Simulation summary

formula & theory & valence band step from the substrate to the film [eV] & conduction band step from the substrate to the film [eV] \\
\hline
F-43m ZnSe(110) on Pm-3m Mg3NF3(100), fit 2 & r2SCAN+rVV10 with HSE06 band edges & 1.18 & -1.96 \\